When GaAlNAs (R3m) ([0001], [11-20] shear strain component = +3.6%) is calculated with PBEsol, the density of electronic states g(E) within roughly 0.2 eV on either side of the Fermi level is 0.161 states/eV per atom, the average Fermi velocity is 5.205 10⁵ m/s, the polarization-averaged intraband plasma energy is 2.962 eV, the direction-averaged ρλ is 32.53 10⁻¹⁶ Ω m², the E_strain is 2.389 meV/atom and the shear stress τ is 1.333 GPa. When TaCu₃Al₂ (P4/mmm) is calculated with PBEsol, the density of electronic states g(E) within roughly 0.2 eV on either side of the Fermi level is 0.311 states/eV per atom, the VRH shear modulus G is 78.55 GPa, the E_VRH is 202.2 GPa, the single-crystal elastic constant C11 is 231.6 GPa, the single-crystal elastic constant C12 is 122.5 GPa and the single-crystal elastic constant C13 is 130.4 GPa. When AuNi2Sn (P4/mmm) is calculated with HSE12+SOC, the density of electronic states g(E) within roughly 0.2 eV on either side of the Fermi level is 0.269 states/eV per atom and the average Fermi velocity is 7.571 10⁵ m/s. We ran r2SCAN on CuNi₂AuN (P4/mmm) and found that its density of electronic states g(E) within roughly 0.2 eV on either side of the Fermi level is 0.475 states/eV per atom, its polarization-averaged intraband plasma energy is 3.615 eV, its in-plane Drude plasma frequency is 4.067 eV, its ωp ∥ c is 2.473 eV, its direction-averaged ρλ is 13.60 10⁻¹⁶ Ω m² and its in-plane ρλ product is 11.07 10⁻¹⁶ Ω m². When ZrIn₂Zn (I4/mmm) is calculated with r2SCAN, the density of electronic states g(E) within roughly 0.2 eV on either side of the Fermi level is 0.644 states/eV per atom, the average Fermi velocity is 5.127 10⁵ m/s, the polarization-averaged intraband plasma energy is 5.050 eV, the in-plane Drude plasma frequency is 5.090 eV, the ωp ∥ c is 4.970 eV and the direction-averaged ρλ is 11.29 10⁻¹⁶ Ω m². We ran HSE06 on Au₂CuSn (R3m) and found that its density of electronic states g(E) within roughly 0.2 eV on either side of the Fermi level is 0.268 states/eV per atom, its average Fermi velocity is 12.11 10⁵ m/s, its VRH shear modulus G is 8.95 GPa, its E_VRH is 25.99 GPa, its single-crystal elastic constant C11 is 120.3 GPa and its single-crystal elastic constant C12 is 85.39 GPa. When ZnAgCu (I4mm) is calculated with r2SCAN, the density of electronic states g(E) within roughly 0.2 eV on either side of the Fermi level is 0.245 states/eV per atom, the polarization-averaged intraband plasma energy is 8.964 eV, the in-plane Drude plasma frequency is 9.334 eV, the ωp ∥ c is 8.174 eV, the direction-averaged ρλ is 8.016 10⁻¹⁶ Ω m² and the in-plane ρλ product is 7.429 10⁻¹⁶ Ω m². When NiAs-type NbS (P63/mmc) is calculated with PBEsol, the density of electronic states g(E) within roughly 0.2 eV on either side of the Fermi level is 0.652 states/eV per atom and the average Fermi velocity is 5.442 10⁵ m/s. When TiPdCu (I4mm) (at the lattice parameters of HfPdCu) is calculated with WC, the density of electronic states g(E) within roughly 0.2 eV on either side of the Fermi level is 0.662 states/eV per atom and the average Fermi velocity is 2.750 10⁵ m/s. When MoRh (Cmmm) (on the lattice of VRh) is calculated with r²SCAN+D3(BJ), the density of electronic states g(E) within roughly 0.2 eV on either side of the Fermi level is 0.813 states/eV per atom and the average Fermi velocity is 3.793 10⁵ m/s. We ran LDA on BaLaCuSe₄ (I4mm) and found that its density of electronic states g(E) within roughly 0.2 eV on either side of the Fermi level is 0.254 states/eV per atom. When Nb₃Al₅As (C2) is calculated with r2SCAN, the density of electronic states g(E) within roughly 0.2 eV on either side of the Fermi level is 0.311 states/eV per atom. We ran PBEsol on Y₂PtAg (Fm-3m) and found that its density of electronic states g(E) within roughly 0.2 eV on either side of the Fermi level is 0.667 states/eV per atom, its average Fermi velocity is 5.192 10⁵ m/s, its VRH shear modulus G is 33.69 GPa, its E_VRH is 90.79 GPa, its single-crystal elastic constant C11 is 138.6 GPa and its single-crystal elastic constant C12 is 79.44 GPa. We ran vdW-DF on LiRuIn₂ (Fm-3m) and found that its density of electronic states g(E) within roughly 0.2 eV on either side of the Fermi level is 0.544 states/eV per atom and its average Fermi velocity is 6.080 10⁵ m/s. When ErFe2Si2 (I4/mmm) (-1% biaxial strain in the (001) plane) is calculated with MS-B86bl (remark: doubtful), the density of electronic states g(E) within roughly 0.2 eV on either side of the Fermi level is 1.238 states/eV per atom. When CdSnZn₂Te₄ (C2/m) is calculated with BLYP, the density of electronic states g(E) within roughly 0.2 eV on either side of the Fermi level is 0.160 states/eV per atom. We ran HSE06 on LaLiAuAg (R3m) and found that its density of electronic states g(E) within roughly 0.2 eV on either side of the Fermi level is 0.730 states/eV per atom and its average Fermi velocity is 3.252 10⁵ m/s. When Zr3Zn (I4/mmm) is calculated with LDA (VWN), the density of electronic states g(E) within roughly 0.2 eV on either side of the Fermi level is 0.743 states/eV per atom and the average Fermi velocity is 3.145 10⁵ m/s. When Sn2SSeTe2 (P3m1) (+2% biaxial strain in the (0001) plane) is calculated with LDA (VWN), the density of electronic states g(E) within roughly 0.2 eV on either side of the Fermi level is 0.355 states/eV per atom. When MoPdGeSi (Pmn2₁) is calculated with HSE06, the density of electronic states g(E) within roughly 0.2 eV on either side of the Fermi level is 0.417 states/eV per atom. When ZnAl₃ (Cmmm) is calculated with r2SCAN, the density of electronic states g(E) within roughly 0.2 eV on either side of the Fermi level is 0.307 states/eV per atom, the average Fermi velocity is 12.65 10⁵ m/s, the polarization-averaged intraband plasma energy is 10.58 eV and the direction-averaged ρλ is 6.400 10⁻¹⁶ Ω m². We ran r2SCAN on Ti2N (R-3m) and found that its density of electronic states g(E) within roughly 0.2 eV on either side of the Fermi level is 0.800 states/eV per atom, its average Fermi velocity is 3.076 10⁵ m/s, its polarization-averaged intraband plasma energy is 4.400 eV, its in-plane Drude plasma frequency is 4.181 eV, its ωp ∥ c is 4.810 eV and its direction-averaged ρλ is 9.025 10⁻¹⁶ Ω m². We ran WC on AgNi₂Ga (P4/mmm) (at the lattice parameters of PdNi₂Ga) and found that its density of electronic states g(E) within roughly 0.2 eV on either side of the Fermi level is 0.362 states/eV per atom, its average Fermi velocity is 3.097 10⁵ m/s and its largest single-site spin moment (m_max) is 0.000 Bohr magnetons. We ran HSE06 on Cu₇Ga (Fm-3m) (remark: doubtful: the k-mesh, or the interpolation on it, may be too coarse) and found that its density of electronic states g(E) within roughly 0.2 eV on either side of the Fermi level is 0.165 states/eV per atom.